First-principles data

NaBa₃BiO₆ (#167) by r²SCAN -> density ρ 6.45 g/cc, energy relative to competing phases -104 meV/atom, crystal binding energy relative to isolated atoms 4.69 eV atom⁻¹
Hf₃Co₂In₃ (#189) by r²SCAN -> density ρ 11.16 g/cc, energy relative to competing phases 10 meV/atom, crystal binding energy relative to isolated atoms 4.81 eV atom⁻¹, DOS(EF) 0.47 per eV per atom
LiCaSb (F-43m) by r²SCAN -> density ρ 3.77 g/cc, energy relative to competing phases 175 meV/atom, crystal binding energy relative to isolated atoms 3.00 eV atom⁻¹
InGa4Sb5 (R3m) by r2SCAN+rVV10 -> density ρ 5.60 g/cc, energy relative to competing phases 15 meV/atom, crystal binding energy relative to isolated atoms 3.05 eV atom⁻¹